- a 2-atom In cluster on monolayer MoS2, lowest form found, unreacted with the surface: PBEsol (remark: the same calculation in r2SCAN+rVV10 missed its lab check) binding energy per atom relative to isolated adatoms (positive = bound) 0.17 eV, adatom detachment energy (one atom, final state an isolated adatom) 0.35 eV, average binding energy per atom of the supported cluster, free-atom reference (positive = bound) 1.47 eV
- a 3-atom Co cluster on bare θ-TaN(0001), ending in Ta, lowest form found, unreacted with the surface: PBEsol (remark: the same calculation in r2SCAN+rVV10 missed its lab check; its magnetic state differs between methods) binding energy per atom relative to isolated adatoms (positive = bound) 0.00 eV, adatom detachment energy (one atom, final state an isolated adatom) 0.06 eV, E_form per atom (vs. bulk metal) 0.15 eV, average binding energy per atom of the supported cluster, free-atom reference (positive = bound) 5.67 eV
- manganese cluster (n = 3) on a bare TiN(100) substrate, lowest-lying isomer found, unreacted with the support: RPBE (remark: the same calculation in r2SCAN+rVV10 missed its lab check) binding energy per atom relative to isolated adatoms (positive = bound) 0.68 eV, adatom detachment energy (one atom, final state an isolated adatom) 1.09 eV, average binding energy per atom of the supported cluster, free-atom reference (positive = bound) 1.70 eV
- molybdenum cluster (n = 6) on a bare RuO2(110) substrate, lowest-lying isomer found, unreacted with the support: r2SCAN+rVV10 (remark: this method missed its lab check; a larger cell may hold a lower, longer shape; rests on an intact structure that is metastable against reacting with the surface; the slab's magnetism may be an artefact; the heaped form may be barely stable, or a saddle) binding energy per atom relative to isolated adatoms (positive = bound) 0.83 eV, adatom detachment energy (one atom, final state an isolated adatom) -0.03 eV, E_form per atom (vs. bulk metal) 0.86 eV, average binding energy per atom of the supported cluster, free-atom reference (positive = bound) 5.12 eV, reaction energy for dissociation into adsorbed fragments of 3 and 3 atoms -0.50 eV
- Co ad-cluster of 2 atoms on Cu(100), lowest-lying isomer found, unreacted with the support: RPBE (remark: the same calculation in r2SCAN+rVV10 missed its lab check) binding energy per atom relative to isolated adatoms (positive = bound) 0.34 eV, adatom detachment energy (one atom, final state an isolated adatom) 0.67 eV, E_form per atom (vs. bulk metal) 1.40 eV, average binding energy per atom of the supported cluster, free-atom reference (positive = bound) 2.95 eV
- a 2-atom Ir cluster on Mo(110), lowest form found, unreacted with the surface: r2SCAN+rVV10 (remark: this method missed its lab check) binding energy per atom relative to isolated adatoms (positive = bound) 0.03 eV, adatom detachment energy (one atom, final state an isolated adatom) 0.05 eV, E_form per atom (vs. bulk metal) 0.13 eV, average binding energy per atom of the supported cluster, free-atom reference (positive = bound) 7.45 eV
- W_6 cluster on α-cristobalite SiO2(101) with 4.9 single silanols per nm², lowest-lying isomer found, unreacted with the support: HSE06+D3(BJ)//r2SCAN+rVV10 (remark: the same calculation in r2SCAN+rVV10 missed its lab check; may include a change of the surface itself; rests on an intact structure that is metastable against reacting with the surface) binding energy per atom relative to isolated adatoms (positive = bound) 4.17 eV, average binding energy per atom of the supported cluster, free-atom reference (positive = bound) 4.56 eV, reaction energy for dissociation into adsorbed fragments of 4 and 2 atoms 7.57 eV
- 2-atom Rh cluster on bare NiSi(010), in the setting Pnma, whose b is the shortest axis, lowest-energy configuration found, surface reaction allowed: r2SCAN+rVV10 (remark: this method missed its lab check; may include a change of the surface itself; it reacts with the surface, and a lower structure may well be missing; the thin slab distorts; the surface is metastable, as it has a lower form) binding energy per atom relative to isolated adatoms (positive = bound) -0.05 eV, E_form per atom (vs. bulk metal) -1.01 eV, average binding energy per atom of the supported cluster, free-atom reference (positive = bound) 6.80 eV
- Pt ad-cluster of 2 atoms on Ir(111), lowest-lying isomer found, unreacted with the support: PBEsol (remark: the same calculation in r2SCAN+rVV10 missed its lab check) binding energy per atom relative to isolated adatoms (positive = bound) 0.18 eV, adatom detachment energy (one atom, final state an isolated adatom) 0.37 eV, E_form per atom (vs. bulk metal) 0.83 eV
- aluminum cluster (n = 3) on a bare GaN(10-10) substrate, lowest-lying isomer found, unreacted with the support: r2SCAN+rVV10 (remark: this method missed its lab check; the program warned about an electronic state) binding energy per atom relative to isolated adatoms (positive = bound) 0.43 eV, adatom detachment energy (one atom, final state an isolated adatom) 0.66 eV, E_form per atom (vs. bulk metal) 0.22 eV, average binding energy per atom of the supported cluster, free-atom reference (positive = bound) 3.52 eV
- Ni 6-mer on Si(111) with a complete CH3 termination of one CH3 on every top Si atom, lowest-lying isomer found, unreacted with the support: r2SCAN+rVV10 (remark: this method missed its lab check; an atom lies within the surface; may include a change of the surface itself; includes the cost of raising sunken adatoms to the surface; a larger cell may hold a lower, longer shape; rests on an intact structure that is metastable against reacting with the surface; the flat form isn't level) binding energy per atom relative to isolated adatoms (positive = bound) -0.19 eV, adatom detachment energy (one atom, final state an isolated adatom) -1.17 eV
- Ni_5 cluster on monolayer WS2, lowest-lying isomer found, unreacted with the support: rev-vdW-DF2 (remark: the same calculation in r2SCAN+rVV10 missed its lab check) binding energy per atom relative to isolated adatoms (positive = bound) 0.14 eV, adatom detachment energy (one atom, final state an isolated adatom) 0.24 eV, E_form per atom (vs. bulk metal) 1.56 eV, reaction energy for dissociation into adsorbed fragments of 3 and 2 atoms 0.32 eV
- tungsten cluster (n = 2) on a bare TaC(100) substrate, lowest-lying isomer found, unreacted with the support: RPBE (remark: the same calculation in r2SCAN+rVV10 missed its lab check) binding energy per atom relative to isolated adatoms (positive = bound) 1.18 eV, adatom detachment energy (one atom, final state an isolated adatom) 2.37 eV, E_form per atom (vs. bulk metal) 2.60 eV, average binding energy per atom of the supported cluster, free-atom reference (positive = bound) 5.06 eV
- Au6 cluster adsorbed on the bare WC(0001) surface with W termination, lowest-lying isomer found, unreacted with the support: RPBE (remark: the same calculation in r2SCAN+rVV10 missed its lab check; a larger cell may hold a lower, longer shape) binding energy per atom relative to isolated adatoms (positive = bound) -0.05 eV, adatom detachment energy (one atom, final state an isolated adatom) -0.02 eV, E_form per atom (vs. bulk metal) -0.52 eV, average binding energy per atom of the supported cluster, free-atom reference (positive = bound) 2.98 eV, reaction energy for dissociation into adsorbed fragments of 4 and 2 atoms 0.00 eV, reaction energy for dissociation into adsorbed fragments of 3 and 3 atoms 0.01 eV
- 5-atom Ta cluster on single-layer hexagonal BN, lowest-lying isomer found, unreacted with the support: r2SCAN+rVV10 (remark: this method missed its lab check) binding energy per atom relative to isolated adatoms (positive = bound) 4.07 eV, adatom detachment energy (one atom, final state an isolated adatom) 5.45 eV, E_form per atom (vs. bulk metal) 3.43 eV, average binding energy per atom of the supported cluster, free-atom reference (positive = bound) 4.87 eV, reaction energy for dissociation into adsorbed fragments of 3 and 2 atoms 5.74 eV
- 2-atom Ru cluster on Ru(0001), with a full layer of H in fcc hollows, lowest-energy configuration found, surface reaction allowed: RPBE (remark: the same calculation in r2SCAN+rVV10 missed its lab check; it reacts with the surface, and a lower structure may well be missing) binding energy per atom relative to isolated adatoms (positive = bound) 0.90 eV, E_form per atom (vs. bulk metal) 1.73 eV, average binding energy per atom of the supported cluster, free-atom reference (positive = bound) 4.25 eV
- Pt_2 cluster on monolayer WSe2, lowest-lying isomer found, unreacted with the support: rev-vdW-DF2 (remark: the same calculation in r2SCAN+rVV10 missed its lab check; the flat form isn't level) binding energy per atom relative to isolated adatoms (positive = bound) 0.23 eV, adatom detachment energy (one atom, final state an isolated adatom) 0.46 eV, E_form per atom (vs. bulk metal) 3.00 eV
- Ti ad-cluster of 6 atoms on Al(111), lowest-lying isomer found, unreacted with the support: r2SCAN+rVV10 (remark: this method missed its lab check; a larger cell may hold a lower, longer shape; rests on an intact structure that is metastable against reacting with the surface; the program warned about an electronic state) binding energy per atom relative to isolated adatoms (positive = bound) 0.96 eV, adatom detachment energy (one atom, final state an isolated adatom) 1.20 eV, E_form per atom (vs. bulk metal) 0.96 eV, average binding energy per atom of the supported cluster, free-atom reference (positive = bound) 3.91 eV, reaction energy for dissociation into adsorbed fragments of 4 and 2 atoms 1.42 eV, reaction energy for dissociation into adsorbed fragments of 3 and 3 atoms 0.71 eV
- rhodium cluster (n = 3) on a bare InP(110) substrate, lowest-energy configuration found, surface reaction allowed: r2SCAN+rVV10 (remark: this method missed its lab check; an atom lies within the surface; it reacts with the surface, and a lower structure may well be missing) binding energy per atom relative to isolated adatoms (positive = bound) 1.06 eV, E_form per atom (vs. bulk metal) 0.45 eV, average binding energy per atom of the supported cluster, free-atom reference (positive = bound) 5.34 eV
- a 2-atom Al cluster on bare ZrN(100), lowest form found, unreacted with the surface: PBEsol (remark: the same calculation in r2SCAN+rVV10 missed its lab check) binding energy per atom relative to isolated adatoms (positive = bound) 0.28 eV, adatom detachment energy (one atom, final state an isolated adatom) 0.55 eV, E_form per atom (vs. bulk metal) 0.17 eV, average binding energy per atom of the supported cluster, free-atom reference (positive = bound) 3.64 eV
- 2-atom Ag nucleus on Ag(111) (homoepitaxy), lowest-lying isomer found, unreacted with the support: RPBE (remark: the same calculation in r2SCAN+rVV10 missed its lab check) binding energy per atom relative to isolated adatoms (positive = bound) 0.03 eV, adatom detachment energy (one atom, final state an isolated adatom) 0.05 eV, E_form per atom (vs. bulk metal) 0.45 eV, average binding energy per atom of the supported cluster, free-atom reference (positive = bound) 1.57 eV
- clean m-HfO2(-111) surface with an adsorbed Al_2 cluster, lowest-lying isomer found, unreacted with the support: PBEsol (remark: the same calculation in r2SCAN+rVV10 missed its lab check; rests on an intact structure that is metastable against reacting with the surface) binding energy per atom relative to isolated adatoms (positive = bound) 0.17 eV, adatom detachment energy (one atom, final state an isolated adatom) 0.35 eV
- Ag_4/4H-SiC(0001) with each topmost Si atom capped by one H, lowest-lying isomer found, unreacted with the support: HSE06+D3(BJ)//r2SCAN+rVV10 (remark: the same calculation in r2SCAN+rVV10 missed its lab check) binding energy per atom relative to isolated adatoms (positive = bound) 0.99 eV, average binding energy per atom of the supported cluster, free-atom reference (positive = bound) 1.37 eV, reaction energy for dissociation into adsorbed fragments of 2 and 2 atoms 1.00 eV
- 6-atom iron nucleus on the graphene surface, lowest-lying isomer found, unreacted with the support: rev-vdW-DF2 (remark: the same calculation in r2SCAN+rVV10 missed its lab check) binding energy per atom relative to isolated adatoms (positive = bound) 1.96 eV, adatom detachment energy (one atom, final state an isolated adatom) 2.85 eV, E_form per atom (vs. bulk metal) 2.21 eV, average binding energy per atom of the supported cluster, free-atom reference (positive = bound) 2.82 eV, reaction energy for dissociation into adsorbed fragments of 4 and 2 atoms 3.44 eV, reaction energy for dissociation into adsorbed fragments of 3 and 3 atoms 3.55 eV
- a 3-atom Ir cluster on bare AlN(10-10), lowest form found, unreacted with the surface: PBEsol (remark: the same calculation in r2SCAN+rVV10 missed its lab check) binding energy per atom relative to isolated adatoms (positive = bound) 1.47 eV, adatom detachment energy (one atom, final state an isolated adatom) 2.42 eV, E_form per atom (vs. bulk metal) 2.39 eV, average binding energy per atom of the supported cluster, free-atom reference (positive = bound) 5.99 eV
- a 2-atom Bi cluster on bare α-Al2O3(0001), lowest form found, unreacted with the surface: r2SCAN+rVV10 (remark: this method missed its lab check; the flat form isn't level) binding energy per atom relative to isolated adatoms (positive = bound) 0.93 eV, adatom detachment energy (one atom, final state an isolated adatom) 1.85 eV, average binding energy per atom of the supported cluster, free-atom reference (positive = bound) 1.82 eV
- a 2-atom Mn cluster on W(110), lowest form found, unreacted with the surface: r2SCAN+rVV10 (remark: this method missed its lab check) binding energy per atom relative to isolated adatoms (positive = bound) 0.08 eV, adatom detachment energy (one atom, final state an isolated adatom) 0.16 eV, average binding energy per atom of the supported cluster, free-atom reference (positive = bound) 3.59 eV
- a 3-atom Mo cluster on Si0.5Ge0.5(100)-(2×1), with one H on each dimer atom, lowest form found, including any reaction with the surface: rev-vdW-DF2 (remark: the same calculation in r2SCAN+rVV10 missed its lab check; an atom lies within the surface; includes the cost of raising sunken adatoms to the surface; it reacts with the surface, and a lower structure may well be missing) binding energy per atom relative to isolated adatoms (positive = bound) 1.50 eV
- a 3-atom Ag cluster on monolayer 1T-HfS2, lowest form found, unreacted with the surface: rev-vdW-DF2 (remark: the same calculation in r2SCAN+rVV10 missed its lab check) binding energy per atom relative to isolated adatoms (positive = bound) 0.39 eV, adatom detachment energy (one atom, final state an isolated adatom) 1.17 eV, E_form per atom (vs. bulk metal) 1.07 eV, average binding energy per atom of the supported cluster, free-atom reference (positive = bound) 1.70 eV
- Rh ad-cluster of 4 atoms on Ti(0001), lowest-lying isomer found, unreacted with the support: r2SCAN+rVV10 (remark: this method missed its lab check; the slab's magnetism may be an artefact) binding energy per atom relative to isolated adatoms (positive = bound) 0.25 eV, adatom detachment energy (one atom, final state an isolated adatom) 0.35 eV, E_form per atom (vs. bulk metal) -0.77 eV, average binding energy per atom of the supported cluster, free-atom reference (positive = bound) 6.55 eV, reaction energy for dissociation into adsorbed fragments of 2 and 2 atoms 0.28 eV
- Ta ad-cluster of 2 atoms on Co(0001), lowest-lying isomer found, unreacted with the support: r2SCAN+rVV10 (remark: this method missed its lab check) binding energy per atom relative to isolated adatoms (positive = bound) -0.04 eV, adatom detachment energy (one atom, final state an isolated adatom) -0.07 eV, E_form per atom (vs. bulk metal) 1.77 eV, average binding energy per atom of the supported cluster, free-atom reference (positive = bound) 6.53 eV
- Au ad-cluster of 4 atoms on Rh(111), lowest-lying isomer found, unreacted with the support: PBEsol (remark: the same calculation in r2SCAN+rVV10 missed its lab check; a larger cell may hold a lower, longer shape) binding energy per atom relative to isolated adatoms (positive = bound) 0.23 eV, adatom detachment energy (one atom, final state an isolated adatom) 0.36 eV, E_form per atom (vs. bulk metal) 0.12 eV, average binding energy per atom of the supported cluster, free-atom reference (positive = bound) 3.61 eV, reaction energy for dissociation into adsorbed fragments of 2 and 2 atoms 0.52 eV